crystal  space group  system  functional  work of adhesion to Pt(111) by r2SCAN [J/m²]  wetting ratio with Pt(111) by r2SCAN  energy of the interface with Pt(111) by r2SCAN [J/m²]
O4SrTl2  Pnma  partner: Pt(111)  r2SCAN  1.90  0.56  0.79